Relaxed structures from a DFT study of an O vacancy near the interface of HfSiO4 on Si(001)

They can include metastable forms and reference structures, such as a clean host or a free molecule. Learned potentials proposed many of the starting structures, and made any amorphous part.

A periodic cell (H8Hf38O175Si246, charge +2), relaxed in HSE06:
467
Lattice="10.8885 10.8885 0 -10.8885 10.8885 0 -1.2979 0.0441 32.6726" pbc="T T T"
O 1.194 3.936 0.092
O 3.599 6.817 0.09
O -1.646 12.314 0.147
O 1.191 14.826 0.093
O 3.597 17.703 0.098
O 9.249 12.313 0.161
Si 0.246 5.225 0.471
Si 4.823 5.771 0.461
Si -5.258 10.245 0.472
Si 5.63 10.251 0.466
Si 0.242 16.112 0.48
Si 4.823 16.657 0.461
Si -3.463 8.653 0.648
Si 7.426 8.658 0.644
Si -2.792 13.382 0.624
Si 8.111 13.388 0.636
Si 2.553 7.925 0.732
Si -0.543 11.237 0.705
Si 10.351 11.233 0.708
Si 2.554 18.811 0.74
Si 2.273 2.887 0.763
Si 2.269 13.774 0.762
Si -1.563 4.182 1.738
Si -1.574 15.067 1.729
Si -4.44 6.872 1.809
Si 6.449 6.877 1.806
Si -4.402 12.127 1.775
Si 6.491 12.131 1.772
Si 3.84 4.148 1.915
Si -7.042 9.523 1.869
Si 3.846 9.526 1.862
Si -1.704 9.574 1.896
Si 9.186 9.573 1.896
Si 3.84 15.034 1.914
Si 1.041 1.413 2.059
Si 1.106 6.727 2.066
Si 1.036 12.302 2.058
Si 1.104 17.613 2.073
Si -3 5.487 3.098
Si -3.003 16.377 3.096
Si -0.331 8.175 3.227
Si -8.419 10.882 3.239
Si 2.468 10.882 3.237
Si -5.695 13.571 3.158
Si 5.195 13.57 3.157
Si -0.332 19.063 3.231
Si -0.311 2.849 3.297
Si -5.763 8.147 3.295
Si 5.124 8.151 3.291
Si -3.033 10.917 3.291
Si 7.857 10.918 3.288
Si -0.319 13.738 3.293
Si 2.506 5.429 3.392
Si 2.507 16.314 3.394
Si -4.325 14.971 4.497
Si 6.566 14.97 4.499
Si -1.694 6.816 4.566
Si -4.386 9.531 4.625
Si 1.082 9.521 4.57
Si 6.503 9.533 4.622
Si -7.079 12.271 4.579
Si -1.665 12.315 4.607
Si 3.811 12.27 4.578
Si 9.225 12.315 4.606
Si -1.697 17.704 4.566
Si 1.082 20.411 4.573
Si 1.082 4.102 4.687
Si 3.822 6.825 4.702
Si 1.078 14.989 4.685
Si 3.823 17.712 4.705
Si -0.272 10.917 5.915
Si 10.616 10.919 5.917
Si -5.669 16.312 5.941
Si 5.222 16.31 5.943
Si 2.447 2.708 5.98
Si -0.31 5.489 5.961
Si -3.02 8.166 5.965
Si 2.423 8.195 5.988
Si 7.866 8.167 5.964
Si -5.741 10.912 5.961
Si 5.15 10.912 5.963
Si 2.446 13.595 5.978
Si -3.012 13.658 5.957
Si 7.879 13.657 5.959
Si -0.312 16.378 5.96
Si 2.422 19.084 5.989
Si -1.644 4.112 7.329
Si -4.352 6.793 7.339
Si 1.056 6.832 7.319
Si -1.632 9.547 7.275
Si -7.098 9.559 7.337
Si 3.792 9.557 7.334
Si -9.81 12.242 7.329
Si 1.079 12.238 7.327
Si -4.37 12.279 7.297
Si 6.524 12.279 7.303
Si -7.063 14.979 7.294
Si -1.647 15.003 7.327
Si 3.826 14.977 7.294
Si -4.356 17.684 7.338
Si 1.054 17.724 7.319
Si -1.634 20.438 7.275
Si 2.448 5.461 8.635
Si -3 10.901 8.629
Si 7.893 10.9 8.64
Si 2.445 16.35 8.63
Si -0.279 2.735 8.678
Si -2.992 5.453 8.714
Si -5.732 8.173 8.676
Si -0.288 8.2 8.664
Si 5.155 8.174 8.678
Si -8.455 10.903 8.71
Si 2.437 10.899 8.707
Si -5.714 13.634 8.664
Si -0.281 13.623 8.669
Si 5.173 13.631 8.666
Si -2.995 16.344 8.711
Si -0.293 19.09 8.665
Si -1.657 1.366 10.023
Si 1.111 4.104 10.01
Si -7.111 6.812 10.024
Si -1.626 6.84 10.034
Si 3.775 6.814 10.029
Si -9.822 9.525 10.047
Si -4.341 9.54 10.01
Si 1.074 9.519 10.046
Si 6.542 9.543 10.014
Si -7.063 12.285 10.02
Si -1.665 12.254 10.007
Si 3.824 12.279 10.022
Si 1.108 14.991 10.001
Si -1.636 17.735 10.035
Si -4.367 4.083 10.054
Si -4.376 14.979 10.053
Si -0.252 16.362 11.344
Si -3.03 2.691 11.411
Si -5.75 5.458 11.387
Si -0.244 5.477 11.359
Si -8.468 8.157 11.41
Si -2.993 8.186 11.4
Si 2.428 8.16 11.422
Si -11.19 10.887 11.383
Si -5.696 10.919 11.357
Si -0.303 10.895 11.354
Si 5.186 10.914 11.366
Si -3.027 13.589 11.396
Si -8.385 13.666 11.379
Si 2.49 13.659 11.367
Si -5.739 16.363 11.393
Si -3.005 19.075 11.403
Si -1.628 4.103 12.647
Si -9.765 12.271 12.638
Si 1.1 12.267 12.62
Si -1.639 15.002 12.645
Si -4.368 6.804 12.727
Si -7.05 9.552 12.685
Si 3.833 9.555 12.703
Si 1.079 6.79 12.809
Si -1.633 9.546 12.764
Si -4.392 12.237 12.809
Si 6.489 12.232 12.822
Si -7.052 15.016 12.809
Si 3.834 14.992 12.801
Si -4.395 17.726 12.751
Si 1.071 17.676 12.79
Si -1.664 20.441 12.78
Si -0.224 2.748 13.931
Si -0.242 13.639 13.917
Si -3.021 5.385 14.027
Si -8.418 10.906 14.011
Si 2.448 10.934 13.985
Si -3.028 16.298 14.017
Si -5.741 8.2 14.089
Si -0.307 8.168 14.141
Si 5.166 8.247 14.13
Si -0.333 19.034 14.117
Si 2.485 5.474 14.202
Si -3.006 10.872 14.153
Si 7.841 10.853 14.193
Si 5.154 13.619 14.215
Si -5.691 13.657 14.203
Si 2.46 16.336 14.165
Si -1.579 1.43 15.274
Si -9.756 9.525 15.349
Si -1.582 12.335 15.294
Si 1.079 4.026 15.411
Si -1.77 6.8 15.406
Si 1.155 9.562 15.365
Si 1.047 14.923 15.398
Si -1.801 17.708 15.418
Si -4.273 4.048 15.54
Si -7.028 6.825 15.51
Si 3.861 6.882 15.545
Si -7.179 12.346 15.509
Si 3.666 12.278 15.489
Si -4.237 9.383 15.589
Si -4.266 14.983 15.555
Si 6.513 9.496 15.673
Si -6.06 10.53 16.369
Si -0.479 5.287 16.582
Si -11.025 11.043 16.557
Si -0.125 11.071 16.571
Si -0.502 16.186 16.572
Si -5.268 5.829 16.686
Si -5.256 16.774 16.697
Si -2.522 2.957 16.777
Si -8.19 8.463 16.753
Si 2.73 8.544 16.809
Si 4.887 10.802 16.818
Si -2.544 13.858 16.799
Si -3.537 7.452 16.891
Si -8.9 13.308 16.902
Si 2.001 13.332 16.864
Si -3.56 18.447 16.868
O -1.514 4.187 17.221
O -1.513 15.072 17.24
O -9.96 12.09 17.297
O 0.905 12.147 17.315
O -7.041 9.643 17.389
O 3.825 9.666 17.518
H -0.885 10.324 17.604
H -0.884 21.191 17.603
O 0.303 6.176 17.687
O 0.309 17.084 17.66
O -2.687 2.063 18.098
H -5.665 5.478 18.071
O 5.342 11.716 18.107
O -2.764 12.959 18.112
H -5.625 16.398 18.084
O -8.778 8.206 18.252
O 2.048 8.239 18.267
O 2.327 13.88 18.35
O -8.576 13.808 18.4
O -3.262 7.515 18.497
O -3.246 18.457 18.481
Hf 0.56 7.211 19.296
Hf 0.572 18.068 19.293
O 3.141 11.58 19.619
Si 4.776 11.922 19.602
O -0.314 0.501 19.84
O -0.998 8.589 19.773
Hf -7.689 9.415 19.797
O -0.336 11.39 19.825
O -0.974 19.487 19.771
Hf 3.158 9.477 19.869
O -7.781 11.562 19.921
Hf -2.082 1.759 19.958
O -1.089 5.902 20.022
Hf -2.071 12.642 19.959
Hf -9.433 13.037 20.041
Hf 1.51 13.038 19.993
O -1.081 16.814 20.008
O -6.735 7.757 20.063
O 4.136 7.806 20.064
O -0.16 3.296 20.162
O -9.613 9.265 20.241
O 5.084 13.37 20.218
O -0.141 14.181 20.154
O 1.925 6.327 20.331
O 1.239 9.275 20.318
O -3.277 11.203 20.324
O 7.48 11.318 20.302
O -6.581 16.023 20.272
O 4.342 15.962 20.25
O 1.952 17.183 20.298
Hf -2.647 18.236 20.345
Hf -2.655 7.275 20.38
O -2.595 3.665 20.464
Si -0.266 9.889 20.493
O -5.637 10.605 20.549
O 5.18 10.58 20.48
O -5.849 13.407 20.455
O -2.587 14.572 20.451
Si -0.218 20.771 20.488
Si -1.212 4.419 20.744
Si 3.488 6.472 20.73
Si -1.195 15.313 20.719
Si 3.518 17.283 20.722
Si -6.465 11.973 20.824
Si 4.249 14.537 21.014
O -8.246 14.147 21.138
O 2.704 14.105 21.088
Si -6.721 14.657 21.095
O -3.283 8.953 21.307
O 7.584 9.033 21.262
Si 6.6 10.407 21.441
Si -4.193 10.34 21.456
O -3.849 17.155 21.642
O -3.83 6.219 21.673
O -9.523 11.871 21.94
O 1.358 11.884 21.889
O -7.771 9.672 22.005
O -1.554 1.664 22.108
O 3.144 9.806 22.052
O -0.66 9.968 22.052
O -1.617 12.631 22.127
O -0.564 20.818 22.058
O -0.949 4.741 22.314
O -7.266 6.593 22.296
O 3.613 6.663 22.305
O -0.951 15.663 22.291
O -1.616 18.291 22.341
O -1.589 7.367 22.356
O -6.936 12.074 22.439
O 4.911 14.776 22.508
O -5.141 9.23 22.635
O 5.734 9.297 22.61
O -4.001 11.479 22.637
O -6.101 14.889 22.602
Si -8.26 11.087 22.655
Si 2.633 11.227 22.716
O 6.92 11.485 22.659
O 3.801 12.278 22.926
Si -2.921 12.592 23.14
Si 8.029 12.571 23.133
Si -1.227 6.05 23.238
Hf -3.531 7.982 23.231
Si -1.234 16.969 23.212
Hf -3.536 18.969 23.193
Hf 4.106 8.272 23.329
Hf -11.074 11.318 23.326
Hf -0.216 11.328 23.318
Hf -4.348 16.053 23.285
O -3.513 3.129 23.382
Hf -4.327 5.022 23.353
Hf -6.732 8.168 23.354
O -3.737 13.971 23.425
O -5.151 6.942 23.915
O 5.744 7.009 23.878
O -8.785 8.005 24.049
O 2.075 8.027 24.035
O -2.646 16.817 24.041
O -2.638 5.93 24.072
O 1.816 10.935 24.096
O -8.902 10.955 24.118
O 0.053 6.195 24.181
Hf 4.534 13.592 24.224
O 0.034 17.124 24.167
Hf -6.133 13.74 24.343
O -2.027 11.917 24.355
O 8.921 11.9 24.355
O -3.048 9.151 24.671
O 7.887 9.175 24.658
Si 1.334 6.853 24.891
O -0.263 10.071 24.942
Si 1.332 17.731 24.894
O -0.181 20.973 24.946
O -5.368 12.068 24.985
O 5.644 12.213 25.022
O -5.272 4.373 25.171
O 2.434 5.709 25.236
O -6.888 9.192 25.192
O 3.964 9.247 25.175
O -5.248 15.327 25.212
O 2.407 16.565 25.233
O 2.978 14.024 25.348
O -7.824 14.073 25.283
Hf 1.727 9.468 25.732
Hf -9.099 9.439 25.756
Hf -2.045 10.344 25.807
Hf 8.904 10.342 25.822
Si 2.53 4.42 26.206
O 0.931 7.719 26.193
Si 2.506 15.296 26.235
O 0.944 18.6 26.2
Si -5.037 11.943 26.555
Si 5.919 11.991 26.576
Si -6.356 9.231 26.724
Si 4.51 9.289 26.707
O 1.077 4.255 26.917
O -3.48 11.613 26.885
O 7.46 11.577 26.9
O -1.044 1.173 26.963
O -1.086 12.075 26.971
O 1.058 15.178 26.967
O -5.25 8.114 27.087
O 5.608 8.156 27.07
O -5.809 10.681 27.144
O 5.085 10.732 27.092
Hf -5.185 4.422 27.237
O -9.673 10.651 27.218
O 1.163 10.653 27.21
O -5.365 13.388 27.164
O 5.643 13.384 27.307
Hf -5.19 15.321 27.317
O -1.939 9.208 27.421
O -1.896 20.065 27.411
O -7.744 9.091 27.523
O 3.132 9.147 27.518
O -7.312 15.524 27.453
O 3.585 15.514 27.454
O -3.267 4.726 27.74
Si -10.672 11.667 27.84
Si 0.182 11.68 27.84
O -3.269 15.579 27.78
O -9.76 12.911 28.416
O 1.115 12.909 28.41
Si 5.779 7.669 28.632
O -5.706 6.133 28.689
Si -5.097 7.637 28.654
Hf -2.505 11.981 28.671
Hf 8.408 11.992 28.681
O -5.714 17.045 28.678
Hf 0.592 4.099 28.767
Hf 0.59 14.984 28.811
O -1.322 3.212 28.872
Si -2.432 8.902 28.921
O -1.326 14.082 28.921
Si -2.414 19.784 28.909
Si -2.246 4.599 28.985
O -3.513 7.687 29.017
Si -2.243 15.467 29.028
O -3.522 18.589 28.986
O -0.924 5.605 29.06
O -7.357 11.744 29.085
O 3.528 11.741 29.065
O -0.935 16.483 29.093
O -11.476 11.193 29.194
O -0.611 11.2 29.199
O -3.069 10.275 29.477
O 7.846 10.273 29.459
O -5.637 14.709 29.506
O 1.611 5.719 29.64
O -5.995 8.569 29.593
O 4.884 8.585 29.586
Si -8.585 12.59 29.599
Si 2.3 12.583 29.581
O 5.252 14.692 29.552
Hf 3.645 5.059 29.736
Hf -7.538 9.793 29.707
Hf 3.332 9.8 29.701
O -3.761 12.973 29.729
Hf 3.674 15.923 29.735
O 1.608 16.6 29.672
O -1.1 8.514 29.829
O 7.179 12.967 29.785
O -1.092 19.393 29.832
O -9.273 8.797 29.945
O 1.602 8.784 29.936
O -8.486 14.206 29.898
O 2.398 14.192 29.901
O -3.164 4.548 30.327
Si -4.336 3.397 30.435
Hf 0.161 7.019 30.412
Si -4.36 14.28 30.425
O -3.177 15.421 30.36
Hf 0.166 17.903 30.431
O 1.576 11.543 30.601
O -9.316 11.564 30.623
Hf -10.7 10.102 30.759
Hf 0.178 10.1 30.753
O 3.967 5.371 31.613
O -7.038 10.266 31.592
O 3.846 10.27 31.588
O 3.969 16.261 31.617
O -0.946 6.093 31.735
O -0.954 16.988 31.75
H 6.552 8.299 31.949
O -4.801 14.041 31.948
H -4.339 8.298 31.951
O 6.126 14.075 31.967
O 0.406 8.419 32.063
O -11.928 10.784 32.072
O -1.04 10.786 32.072
O 0.411 19.308 32.07
H -9.216 13.122 32.338
H 1.661 13.117 32.333

A periodic cell (H8Hf38O175Si246, charge +1, net moment 1 μB), relaxed in HSE06:
467
Lattice="10.8885 10.8885 0 -10.8885 10.8885 0 -1.2979 0.0441 32.6726" pbc="T T T"
O 1.195 3.937 0.093
O 3.598 6.817 0.089
O -1.645 12.314 0.149
O 1.192 14.826 0.093
O 3.597 17.703 0.097
O 9.251 12.313 0.162
Si 0.246 5.225 0.473
Si 4.823 5.771 0.46
Si -5.259 10.245 0.469
Si 5.629 10.25 0.464
Si 0.242 16.112 0.479
Si 4.823 16.657 0.459
Si -3.463 8.654 0.649
Si 7.426 8.658 0.644
Si -2.79 13.383 0.627
Si 8.113 13.388 0.638
Si 2.553 7.925 0.732
Si -0.543 11.237 0.706
Si 10.352 11.232 0.709
Si 2.553 18.811 0.739
Si 2.274 2.887 0.765
Si 2.27 13.775 0.764
Si -1.563 4.182 1.74
Si -1.573 15.068 1.732
Si -4.44 6.873 1.809
Si 6.449 6.876 1.805
Si -4.402 12.127 1.774
Si 6.49 12.13 1.772
Si 3.841 4.149 1.916
Si -7.043 9.523 1.868
Si 3.845 9.526 1.862
Si -1.704 9.575 1.898
Si 9.186 9.573 1.898
Si 3.84 15.035 1.915
Si 1.041 1.412 2.06
Si 1.106 6.728 2.067
Si 1.036 12.302 2.059
Si 1.104 17.614 2.073
Si -3 5.488 3.101
Si -3.003 16.377 3.097
Si -0.331 8.175 3.23
Si -8.419 10.882 3.241
Si 2.468 10.882 3.238
Si -5.695 13.572 3.159
Si 5.194 13.57 3.159
Si -0.332 19.063 3.233
Si -0.311 2.848 3.298
Si -5.763 8.148 3.296
Si 5.124 8.15 3.29
Si -3.034 10.918 3.293
Si 7.856 10.918 3.291
Si -0.318 13.738 3.295
Si 2.506 5.43 3.394
Si 2.507 16.315 3.396
Si -4.324 14.972 4.5
Si 6.565 14.97 4.501
Si -1.695 6.817 4.569
Si -4.387 9.532 4.627
Si 1.082 9.522 4.574
Si 6.502 9.531 4.623
Si -7.079 12.271 4.581
Si -1.665 12.316 4.61
Si 3.81 12.27 4.58
Si 9.225 12.315 4.609
Si -1.697 17.704 4.569
Si 1.082 20.411 4.575
Si 1.082 4.102 4.689
Si 3.824 6.826 4.704
Si 1.078 14.989 4.688
Si 3.822 17.713 4.707
Si -0.272 10.919 5.919
Si 10.616 10.919 5.92
Si -5.668 16.313 5.945
Si 5.221 16.312 5.946
Si 2.448 2.708 5.984
Si -0.31 5.489 5.963
Si -3.021 8.167 5.968
Si 2.424 8.197 5.991
Si 7.866 8.166 5.968
Si -5.741 10.912 5.965
Si 5.148 10.908 5.963
Si 2.445 13.596 5.982
Si -3.012 13.659 5.961
Si 7.878 13.657 5.961
Si -0.313 16.378 5.964
Si 2.422 19.085 5.992
Si -1.645 4.112 7.332
Si -4.353 6.795 7.343
Si 1.057 6.834 7.32
Si -1.633 9.549 7.279
Si -7.099 9.56 7.342
Si 3.791 9.558 7.342
Si -9.809 12.242 7.333
Si 1.078 12.24 7.334
Si -4.37 12.28 7.301
Si 6.521 12.274 7.299
Si -7.062 14.979 7.298
Si -1.648 15.003 7.334
Si 3.825 14.978 7.298
Si -4.355 17.684 7.344
Si 1.053 17.724 7.321
Si -1.634 20.437 7.279
Si 2.448 5.463 8.637
Si -3.002 10.902 8.635
Si 7.891 10.9 8.639
Si 2.445 16.353 8.634
Si -0.279 2.736 8.681
Si -2.992 5.453 8.716
Si -5.732 8.175 8.682
Si -0.287 8.2 8.665
Si 5.156 8.173 8.686
Si -8.454 10.905 8.716
Si 2.434 10.901 8.716
Si -5.714 13.635 8.669
Si -0.283 13.625 8.678
Si 5.172 13.625 8.663
Si -2.995 16.344 8.72
Si -0.291 19.09 8.669
Si -1.66 1.364 10.022
Si -4.37 4.076 10.048
Si 1.113 4.105 10.012
Si -7.112 6.814 10.03
Si -1.625 6.843 10.035
Si 3.776 6.811 10.037
Si -4.342 9.543 10.019
Si 6.545 9.544 10.021
Si -7.061 12.286 10.028
Si -1.67 12.256 10.017
Si 3.824 12.283 10.028
Si 1.108 14.996 10.008
Si -1.634 17.737 10.042
Si -9.82 9.525 10.053
Si 1.068 9.522 10.053
Si -4.376 14.978 10.062
Si -3.028 2.693 11.409
Si -5.745 5.45 11.377
Si -0.244 5.479 11.359
Si -8.46 8.167 11.421
Si -2.994 8.182 11.401
Si 2.426 8.161 11.424
Si -11.191 10.892 11.381
Si -5.697 10.92 11.37
Si -0.316 10.89 11.366
Si 5.189 10.918 11.372
Si -3.035 13.585 11.411
Si -8.388 13.666 11.382
Si 2.489 13.664 11.376
Si -5.744 16.356 11.404
Si -0.249 16.369 11.356
Si -3 19.078 11.414
Si -1.625 4.103 12.648
Si -9.763 12.262 12.636
Si 1.095 12.268 12.62
Si -1.641 15.003 12.648
Si -4.377 6.797 12.714
Si -7.045 9.554 12.704
Si 3.833 9.557 12.704
Si 1.078 6.793 12.811
Si -1.654 9.55 12.781
Si -4.396 12.236 12.833
Si 6.495 12.236 12.828
Si -7.052 15.004 12.824
Si 3.833 15.003 12.807
Si -4.394 17.724 12.754
Si 1.077 17.686 12.801
Si -1.654 20.444 12.79
Si -0.216 2.75 13.925
Si -0.246 13.637 13.921
Si -3.021 5.391 14.017
Si -8.403 10.938 14.017
Si 2.446 10.936 13.985
Si -3.027 16.298 14.023
Si -5.704 8.199 14.075
Si -0.316 8.166 14.14
Si 5.167 8.249 14.131
Si -0.313 19.052 14.14
Si 2.478 5.472 14.201
Si -3.04 10.85 14.193
Si 7.852 10.861 14.2
Si -5.717 13.633 14.236
Si 5.157 13.628 14.217
Si 2.47 16.357 14.183
Si -1.565 1.439 15.281
Si -1.594 12.329 15.289
Si 1.078 4.023 15.415
Si -1.785 6.808 15.408
Si -9.726 9.557 15.361
Si 1.149 9.564 15.362
Si 1.049 14.927 15.391
Si -1.795 17.714 15.416
Si -4.272 4.063 15.538
Si -7.003 6.859 15.507
Si 3.86 6.881 15.542
Si -7.161 12.273 15.547
Si 3.668 12.282 15.486
Si -4.35 9.411 15.612
Si -4.273 14.976 15.552
Si 6.516 9.5 15.671
Si -0.484 5.293 16.568
Si -11.002 11.066 16.574
Si -0.128 11.077 16.569
Si -0.506 16.18 16.567
Si -5.251 5.854 16.685
Si -5.252 16.774 16.693
Si -2.522 2.968 16.773
Si -8.134 8.518 16.765
Si 2.729 8.547 16.801
Si -5.906 10.726 16.777
Si 4.888 10.805 16.813
Si -2.548 13.855 16.792
Si -3.546 7.51 16.873
Si -8.857 13.31 16.886
Si 2 13.337 16.859
Si -3.557 18.448 16.864
O -1.515 4.195 17.223
O -1.518 15.07 17.233
O -9.952 12.118 17.335
O 0.906 12.151 17.315
O -7.061 9.666 17.539
O 3.824 9.67 17.515
H -0.881 10.329 17.606
H -0.874 21.209 17.607
O 0.301 6.184 17.675
O 0.299 17.061 17.669
O -2.693 2.072 18.095
H -5.649 5.488 18.066
O 5.342 11.718 18.105
O -2.752 12.964 18.115
H -5.622 16.409 18.082
O -8.778 8.164 18.23
O 2.049 8.246 18.262
O 2.328 13.882 18.347
O -8.55 13.835 18.388
O -3.258 7.53 18.489
O -3.244 18.462 18.48
Hf 0.557 7.212 19.283
Hf 0.582 18.071 19.278
O 3.141 11.581 19.616
Si 4.776 11.925 19.599
Hf -7.673 9.417 19.724
O -0.318 0.507 19.835
O -0.996 8.595 19.768
O -0.328 11.395 19.825
O -0.964 19.485 19.772
Hf -2.081 1.765 19.949
Hf 3.156 9.478 19.852
O -7.784 11.569 19.929
O -1.089 5.907 20.015
Hf -2.068 12.649 19.954
Hf -9.427 13.039 19.996
Hf 1.506 13.036 19.982
O -1.087 16.815 20.01
O -0.16 3.296 20.148
O -6.747 7.757 20.072
O 4.138 7.811 20.058
O -9.597 9.285 20.204
O 5.081 13.373 20.215
O -0.143 14.184 20.152
O 4.307 5.143 20.256
O 1.923 6.332 20.32
O 1.241 9.279 20.315
O -3.265 11.21 20.335
O 7.482 11.322 20.3
O 4.33 15.966 20.252
O 1.937 17.179 20.312
Hf -2.638 18.241 20.338
Hf -2.656 7.284 20.36
O -5.847 13.411 20.448
O -2.594 3.668 20.464
Si -0.263 9.892 20.489
O 5.182 10.583 20.477
O -2.587 14.573 20.461
Si -0.202 20.775 20.474
O -5.63 10.615 20.559
Si -1.207 4.421 20.734
Si 3.486 6.476 20.718
Si -1.194 15.317 20.72
Si 3.505 17.286 20.728
Si -6.465 11.978 20.819
Si 4.241 14.539 21.008
O 2.699 14.099 21.084
O -8.25 14.151 21.117
Si -6.727 14.662 21.072
O -3.285 8.955 21.3
O 7.586 9.035 21.262
Si 6.603 10.409 21.435
Si -4.19 10.347 21.457
O -3.846 17.157 21.64
O -3.83 6.222 21.665
O -9.524 11.882 21.936
O 1.36 11.884 21.889
O -7.765 9.681 22.015
O 3.146 9.805 22.05
O -0.658 9.969 22.049
O -0.545 20.817 22.047
O -1.558 1.665 22.106
O -1.604 12.633 22.132
O -0.942 4.744 22.304
O -7.275 6.591 22.304
O 3.608 6.666 22.295
O -0.946 15.666 22.293
O -1.618 18.294 22.348
O -1.59 7.369 22.353
O -6.937 12.093 22.442
O 4.905 14.778 22.502
O -5.134 9.237 22.638
O 5.732 9.293 22.607
Si -8.262 11.094 22.646
O -3.995 11.481 22.645
O -6.104 14.9 22.581
Si 2.635 11.226 22.711
O 6.917 11.482 22.658
O 3.802 12.277 22.925
Si -2.914 12.595 23.138
Si 8.024 12.573 23.128
Si -1.228 6.05 23.229
Hf -3.533 7.983 23.22
Si -1.237 16.97 23.214
Hf -3.541 18.965 23.188
Hf -4.331 5.033 23.335
Hf -6.745 8.184 23.333
Hf 4.103 8.271 23.32
Hf -11.072 11.324 23.309
Hf -0.213 11.331 23.311
Hf -4.348 16.046 23.272
O -3.527 3.126 23.378
O -3.729 13.977 23.409
O -5.152 6.944 23.901
O 5.739 7.001 23.874
O -8.795 8.011 24.046
O 2.073 8.026 24.033
O -2.65 16.811 24.04
O -2.638 5.921 24.064
O 1.819 10.934 24.093
O -8.904 10.969 24.115
O 0.051 6.193 24.178
Hf 4.541 13.594 24.215
O 0.028 17.123 24.176
Hf -6.168 13.73 24.301
O -2.024 11.92 24.357
O 8.916 11.901 24.351
O -3.043 9.144 24.669
O 7.886 9.169 24.657
Si 1.33 6.851 24.888
O -0.26 10.071 24.94
Si 1.327 17.737 24.895
O -0.181 20.978 24.939
O -5.371 12.097 24.994
O 5.644 12.212 25.021
O -5.272 4.377 25.17
O 2.432 5.708 25.236
O -6.894 9.192 25.186
O 3.961 9.246 25.172
O -5.266 15.295 25.203
O 2.405 16.572 25.237
O 2.983 14.03 25.34
O -7.839 14.068 25.275
Hf -9.104 9.448 25.742
Hf 1.723 9.469 25.724
Hf -2.045 10.341 25.799
Hf 8.903 10.343 25.809
Si 2.526 4.416 26.201
O 0.93 7.719 26.19
Si 2.508 15.298 26.229
O 0.942 18.609 26.199
Si -5.035 11.949 26.559
Si 5.917 11.991 26.574
Si -6.359 9.232 26.716
Si 4.508 9.29 26.703
O 1.074 4.254 26.917
O -3.478 11.606 26.88
O 7.458 11.576 26.897
O -1.046 1.176 26.962
O -1.085 12.076 26.971
O 1.061 15.174 26.965
O -5.254 8.115 27.082
O 5.606 8.157 27.065
O -5.809 10.682 27.133
O 5.083 10.733 27.09
Hf -5.184 4.422 27.226
O -9.673 10.654 27.215
O 1.164 10.651 27.211
O -5.343 13.378 27.211
O 5.644 13.384 27.307
Hf -5.192 15.31 27.303
O -1.934 9.208 27.418
O -7.312 15.512 27.447
O -1.895 20.071 27.407
O -7.744 9.095 27.522
O 3.133 9.145 27.519
O 3.586 15.513 27.452
O -3.267 4.726 27.737
Si -10.674 11.667 27.837
Si 0.181 11.677 27.838
O -3.271 15.582 27.772
O -9.763 12.91 28.416
O 1.113 12.907 28.411
Si -5.098 7.636 28.648
Si 5.778 7.665 28.625
O -5.704 6.131 28.685
Hf -2.507 11.98 28.666
Hf 8.407 11.989 28.676
O -5.717 17.041 28.669
Hf 0.592 4.099 28.767
Hf 0.59 14.983 28.807
O -1.323 3.212 28.871
Si -2.431 8.902 28.916
O -1.327 14.086 28.913
Si -2.415 19.784 28.902
Si -2.248 4.599 28.983
O -3.513 7.687 29.01
Si -2.245 15.47 29.019
O -3.523 18.587 28.978
O -0.925 5.605 29.06
O -7.36 11.742 29.084
O 3.525 11.737 29.067
O -0.935 16.485 29.087
O -11.478 11.191 29.192
O -0.613 11.198 29.198
O -3.071 10.274 29.472
O 7.844 10.271 29.457
O -5.636 14.711 29.515
O 1.61 5.719 29.639
O -5.995 8.566 29.591
O 4.884 8.578 29.584
Si -8.587 12.589 29.598
Si 2.298 12.582 29.583
O 5.25 14.689 29.556
Hf 3.649 5.056 29.732
Hf -7.539 9.789 29.7
Hf 3.333 9.794 29.696
O -3.752 12.973 29.739
Hf 3.676 15.921 29.731
O 1.607 16.599 29.669
O -1.101 8.512 29.828
O 7.181 12.966 29.783
O -1.094 19.392 29.828
O -9.275 8.796 29.941
O 1.6 8.784 29.934
O -8.486 14.205 29.897
O 2.397 14.191 29.9
O -3.165 4.548 30.325
Si -4.336 3.396 30.434
Hf 0.16 7.018 30.412
Si -4.355 14.282 30.427
O -3.176 15.426 30.354
Hf 0.165 17.902 30.427
O 1.572 11.546 30.605
O -9.32 11.565 30.624
Hf -10.701 10.102 30.757
Hf 0.176 10.099 30.752
O 3.965 5.373 31.61
O -7.039 10.263 31.588
O 3.846 10.266 31.585
O 3.967 16.262 31.615
O -0.945 6.091 31.735
O -0.953 16.986 31.747
H 6.553 8.3 31.949
H -4.337 8.298 31.953
O -4.794 14.048 31.951
O 6.129 14.073 31.967
O 0.405 8.418 32.062
O -11.929 10.782 32.072
O -1.042 10.784 32.072
O 0.411 19.307 32.067
H -9.215 13.123 32.339
H 1.663 13.119 32.334
